First-principles data

In2Al2PSb3 [Cm]
functional: r²SCAN
cell volume per atom: 29.7 Å^3/atom